First-principles data

AlN in P63mc, ordered alloy with Si on 1 of 8 N sites, wurtzite structure, neutral Al8N7Si cell of symmetry P3m1, in tension along [0001], other stresses relaxed; r2SCAN (remark: run without spin, though a magnetic state lies lower at the highest stress); length of the most stretched Al–N bond at 0% tensile strain: 1.966 angstrom; length of the most stretched Al–N bond at 1% tensile strain: 1.981 angstrom; length of the most stretched Al–N bond at 2.5% tensile strain: 2.006 angstrom; length of the most stretched Al–N bond at 5% tensile strain: 2.060 angstrom; length of the most stretched Al–N bond at 7.5% tensile strain: 2.136 angstrom; length of the most stretched Al–N bond at 8.8% tensile strain: 2.198 angstrom
GaN in P63mc, ordered alloy with Al on 1 of 4 Ga sites, wurtzite structure, neutral Ga3AlN4 cell of symmetry P3m1, Al fills whole (0001) planes, in shear on (10-10) along [-12-10], other stresses relaxed; r2SCAN; length of the most stretched Al–N bond at 17.5% shear strain: 1.961 angstrom; length of the most stretched Al–N bond at 21% shear strain: 1.970 angstrom; length of the most stretched Al–N bond at 24.5% shear strain: 1.978 angstrom; length of the most stretched Al–N bond at 28% shear strain: 1.985 angstrom; length of the most stretched Al–N bond at 29.8% shear strain: 1.988 angstrom; length of the most stretched Al–N bond at 31.5% shear strain: 1.990 angstrom